Calculated properties

the reaction Cu(C2H5)* + H* → Cu* + C2H6* on Al-terminated θ-CuAl2(001) was studied in RPBE//rev-vdW-DF2 (remark: this method puts whole depositions too far uphill; the surface itself rearranges), where its reaction energy (each species adsorbed separately) equals -0.43 eV.
the elementary step SiH3Cl* + * → SiH2Cl* + H* on tetragonal MoSi2(112) with Si termination was studied in optB88-vdW//rev-vdW-DF2 (remark: not checked against measurements), where its reaction energy (each species adsorbed separately) equals -1.08 eV.
Within RPBE//rev-vdW-DF2, the reaction CH2C(C)CH2* → CH2C(C)CH* + H* on Mo(111) (remark: not checked against measurements) is found to have a reaction energy (each species adsorbed separately) of -0.27 eV.
the reaction SiCl3CH2CHCH2* → CH2CHCH2* + SiCl3* on Ni/Si-terminated NiSi(111) was studied in RPBE//rev-vdW-DF2 (remark: not checked against measurements), where its reaction energy (each species adsorbed separately) equals -0.85 eV.
The reaction MoF6 → MoF5* + F* at a full inhibitor layer of bis(dimethylamino)dimethylsilane (bound by SiMe2(NMe2)2 + H* → SiC4H12N* + C2H7N; 2.1 per nm²), less one molecule per cell, on amorphous SiO2 with 4.1 OH per nm² (1.45 nm² cell) was studied in rev-vdW-DF2//r2SCAN+rVV10 (remark: not checked against measurements; a product has no bond to the surface, and might desorb; one patch of a glass that a learned potential made; the reference layer relaxed to a lower form; the slab has a lower form), where its reaction energy (from the separated reactants to the adsorbed products) equals -0.71 eV.
the reaction CH3C(C)CH2* → CH3C(C)CH* + H* on Al-terminated γ-TiAl(110) was studied in r2SCAN+rVV10//rev-vdW-DF2 (remark: not checked against measurements; the slab's lower magnetic state isn't used), where its reaction energy (each species adsorbed separately) equals -0.48 eV.
the reaction Al(CH3)3Cl* + RuCl3* → Al(CH3)2Cl* + Ru(CH3)Cl3* on Ru(0001) was studied in r2SCAN+rVV10//rev-vdW-DF2 (remark: this method puts whole depositions too far uphill; a bond is so stretched that an adsorbate may be little more than its pieces), where its reaction energy (each species adsorbed separately) equals -0.12 eV.
Within HSE06-D3(BJ)//r2SCAN+rVV10, the reaction O-H* + MoOF4 → O-MoOF3* + HF on amorphous TiO2 with 4.1 OH per nm² (1.46 nm² cell) (remark: not checked against measurements; one patch of a glass that a learned potential made) is found to have a reaction energy (from the separated reactants to the adsorbed products) of -1.02 eV, a reaction energy (from the separated reactants to the separated products) of -0.60 eV, a reaction energy (from the separated reactants to the separated products, with the surface annealed) of -0.64 eV and a desorption energy of the gaseous product of 0.41 eV.
splitting of CHNH* into co-products CH* and NH* on the (110) face of tungsten was studied in RPBE//rev-vdW-DF2 (remark: not checked against measurements), where its reaction energy (each species adsorbed separately) equals -1.37 eV.
the Al(CH3)2Cl2 + Rh(CO)2 → Rh(CH3)(CO)2 + Al(CH3)Cl2 reaction with all species adsorbed on Al/Rh-terminated RhAl(110) was studied in RPBE//rev-vdW-DF2 (remark: this method puts whole depositions too far uphill), where its reaction energy (each species adsorbed separately) equals 0.05 eV.
The reaction RuO4 → RuO3* + O* at a full inhibitor layer of butanethiol (bound by BuSH → C4H9S* + ½ H2; 5.6 per nm²), less one molecule per cell, on clean TiN(100) (1.78 nm² of surface per supercell) was studied in optB88-vdW//r2SCAN+rVV10 (remark: not checked against measurements; the inhibitors move aside, over an unknown barrier; the reference layer relaxed to a lower form), where its reaction energy (from the separated reactants to the adsorbed products) equals -4.62 eV.
splitting of RhCl(PF3)* into co-products RhCl* and PF3* on the (111) face of rhodium was studied in RPBE//rev-vdW-DF2 (remark: this method puts whole depositions too far uphill), where its reaction energy (each species adsorbed separately) equals 0.17 eV.